First-principles data

Crystal  Symmetry  System  Theory  Magnetic-ion share of the DMFT DOS at the gap edge where that share is smaller (0 if gapless or if a wide band sets the gap) [%]
monoclinic Os1 Tc1 Te4  P21/c  double counting: fixed, kelvin: 600  PBEsol+DMFT at 600 K with a fixed double counting  0.00